[r2SCAN] Ca2IrPdSn4 in Amm2, #38: V_zz at the Ir nucleus = -10.0 ×10²¹ V/m², asymmetry parameter of the electric field gradient at Ir = 0.57, Ir NQCC (absolute value) = 197 MHz, max. NQR freq. (Ir) = 104 MHz, V_zz at the Pd nucleus = 1.88 ×10²¹ V/m²
[r2SCAN] La2NiPt in P21/m: V_zz at the Pt nucleus = 16.9 ×10²¹ V/m², asymmetry parameter of the electric field gradient at Pt = 0.58
[r2SCAN] FeNiPtCu in I-4m2, #119: V_zz at the Pt nucleus = 2.96 ×10²¹ V/m², asymmetry parameter of the electric field gradient at Pt = 0.00
[r2SCAN] Sr2LaZn in P4mm, #99: V_zz at the La nucleus = 4.41 ×10²¹ V/m², La NQCC (absolute value) = 22.0 MHz, max. NQR freq. (La) = 4.71 MHz, V_zz at the Zn nucleus = 0.66 ×10²¹ V/m², Zn NQCC (absolute value) = 1.95 MHz, max. NQR freq. (Zn) = 0.585 MHz
[r2SCAN+rVV10] La6Ir2SeS3 in C2/m, #12: V_zz at the Ir nucleus = -14.8 ×10²¹ V/m², asymmetry parameter of the electric field gradient at Ir = 0.57, Ir NQCC (absolute value) = 292 MHz, max. NQR freq. (Ir) = 154 MHz
[r2SCAN] NbCrPt2 in P4/mmm, #123: V_zz at the Nb nucleus = 0.74 ×10²¹ V/m², Nb NQCC (absolute value) = 5.75 MHz, max. NQR freq. (Nb) = 0.959 MHz
[r2SCAN] Sr8Ag2Zn in Cm, #8: V_zz at the Ag nucleus = -6.40 ×10²¹ V/m², asymmetry parameter of the electric field gradient at Ag = 0.50, V_zz at the Zn nucleus = 1.63 ×10²¹ V/m², asymmetry parameter of the electric field gradient at Zn = 0.35, Zn NQCC (absolute value) = 4.82 MHz, max. NQR freq. (Zn) = 1.41 MHz
[r2SCAN] AuOF in R-3, #148: V_zz at the Au nucleus = 5.35 ×10²¹ V/m², asymmetry parameter of the electric field gradient at Au = 0.46, Au NQCC (absolute value) = 70.7 MHz, max. NQR freq. (Au) = 36.6 MHz
[r2SCAN] Ca4Pt in I4_1/amd, #141: V_zz at the Pt nucleus = -15.7 ×10²¹ V/m², asymmetry parameter of the electric field gradient at Pt = 0.00
[r2SCAN] AuSnIrSe3 in Cmcm, #63: V_zz at the Au nucleus = -26.5 ×10²¹ V/m², asymmetry parameter of the electric field gradient at Au = 0.85, Au NQCC (absolute value) = 351 MHz, max. NQR freq. (Au) = 195 MHz
[r2SCAN] La5Au2C2 in Pbam, #55: V_zz at the Au nucleus = 28.6 ×10²¹ V/m², asymmetry parameter of the electric field gradient at Au = 0.67, Au NQCC (absolute value) = 378 MHz, max. NQR freq. (Au) = 203 MHz
[r2SCAN] MgIr2B2 in Fddd: V_zz at the Ir nucleus = 41.4 ×10²¹ V/m², asymmetry parameter of the electric field gradient at Ir = 0.31
[r2SCAN] Sr5Pt2 in C2/c, #15: V_zz at the Pt nucleus = 8.96 ×10²¹ V/m², asymmetry parameter of the electric field gradient at Pt = 0.92
[r2SCAN] IrAl3 in P4_2/mnm, #136: V_zz at the Ir nucleus = 2.81 ×10²¹ V/m², asymmetry parameter of the electric field gradient at Ir = 0.54, Ir NQCC (absolute value) = 55.5 MHz, max. NQR freq. (Ir) = 29.0 MHz
[r2SCAN] K3Hg2CdF9 in P-3m1: V_zz at the Hg nucleus = 3.76 ×10²¹ V/m², asymmetry parameter of the electric field gradient at Hg = 0.00, Hg NQCC (absolute value) = 35.2 MHz, max. NQR freq. (Hg) = 17.6 MHz
[r2SCAN] Ca2RhIrGe2 in Ibam, #72: V_zz at the Ir nucleus = 5.82 ×10²¹ V/m², asymmetry parameter of the electric field gradient at Ir = 0.39, Ir NQCC (absolute value) = 115 MHz, max. NQR freq. (Ir) = 58.9 MHz
[r2SCAN+U] Ag2NiCoF7 in Imma, #74: V_zz at the Ni nucleus = -2.56 ×10²¹ V/m², asymmetry parameter of the electric field gradient at Ni = 0.07, Ni NQCC (absolute value) = 10.0 MHz, max. NQR freq. (Ni) = 5.02 MHz, V_zz at the Co nucleus = -17.7 ×10²¹ V/m², asymmetry parameter of the electric field gradient at Co = 0.84
[r2SCAN] CeIrSi in P2_13, #198: V_zz at the Ir nucleus = 36.8 ×10²¹ V/m², asymmetry parameter of the electric field gradient at Ir = 0.00, Ir NQCC (absolute value) = 727 MHz, max. NQR freq. (Ir) = 363 MHz
[r2SCAN] BaPt2In in P6_3/mmc, #194: V_zz at the Pt nucleus = 23.3 ×10²¹ V/m², asymmetry parameter of the electric field gradient at Pt = 0.00
[r2SCAN] Hf2Rh5Ir in Pbam, #55: V_zz at the Hf nucleus = 1.45 ×10²¹ V/m², asymmetry parameter of the electric field gradient at Hf = 0.14, Hf NQCC (absolute value) = 118 MHz, max. NQR freq. (Hf) = 25.3 MHz, V_zz at the Ir nucleus = -7.25 ×10²¹ V/m², asymmetry parameter of the electric field gradient at Ir = 0.09
[r2SCAN+rVV10] RbMnAuS2 in Cmme: V_zz at the Au nucleus = -46.1 ×10²¹ V/m², asymmetry parameter of the electric field gradient at Au = 0.67, Au NQCC (absolute value) = 610 MHz, max. NQR freq. (Au) = 327 MHz
[r2SCAN] SrPt3Al9 in R32, #155: V_zz at the Pt nucleus = -2.78 ×10²¹ V/m², asymmetry parameter of the electric field gradient at Pt = 0.97
[r2SCAN+rVV10] Cs3Hg2Br7 in Cmmm, #65: V_zz at the Hg nucleus = -7.08 ×10²¹ V/m², asymmetry parameter of the electric field gradient at Hg = 0.86, Hg NQCC (absolute value) = 66.3 MHz, max. NQR freq. (Hg) = 37.0 MHz
[r2SCAN] MgPtAuZn in I-4m2, #119: V_zz at the Au nucleus = 17.5 ×10²¹ V/m², asymmetry parameter of the electric field gradient at Au = 0.00, Au NQCC (absolute value) = 231 MHz, max. NQR freq. (Au) = 115 MHz
[r2SCAN+rVV10] CaAg2F6 in P-1, #2: V_zz at the Ag nucleus = -18.2 ×10²¹ V/m², asymmetry parameter of the electric field gradient at Ag = 0.40, V_zz at the Ca nucleus = -1.33 ×10²¹ V/m², asymmetry parameter of the electric field gradient at Ca = 0.81, Ca NQCC (absolute value) = 1.31 MHz, max. NQR freq. (Ca) = 0.262 MHz
[r2SCAN] AgAuP3 in C2/m, #12: V_zz at the Au nucleus = -55.4 ×10²¹ V/m², asymmetry parameter of the electric field gradient at Au = 0.11, Au NQCC (absolute value) = 733 MHz, max. NQR freq. (Au) = 367 MHz
[r2SCAN] HfNiPtZn in I-4m2, #119: V_zz at the Hf nucleus = -0.26 ×10²¹ V/m², Hf NQCC (absolute value) = 21.2 MHz, max. NQR freq. (Hf) = 4.55 MHz
[r2SCAN] CaLaRhPt in Amm2, #38: V_zz at the La nucleus = -2.79 ×10²¹ V/m², asymmetry parameter of the electric field gradient at La = 0.76
[r2SCAN] Ba3Au2Al3 in Cmcm: V_zz at the Au nucleus = 25.0 ×10²¹ V/m², asymmetry parameter of the electric field gradient at Au = 0.54, Au NQCC (absolute value) = 331 MHz, max. NQR freq. (Au) = 173 MHz
[r2SCAN] Mg2PtGe2 in C2/m, #12: V_zz at the Pt nucleus = 17.0 ×10²¹ V/m², asymmetry parameter of the electric field gradient at Pt = 0.43
[r2SCAN] Sc2CoPtC in P4/mmm: V_zz at the Pt nucleus = 7.83 ×10²¹ V/m², asymmetry parameter of the electric field gradient at Pt = 0.00
[r2SCAN] Au2GaBi in C2/m, #12: V_zz at the Au nucleus = 5.97 ×10²¹ V/m², asymmetry parameter of the electric field gradient at Au = 0.24, Au NQCC (absolute value) = 78.9 MHz, max. NQR freq. (Au) = 39.8 MHz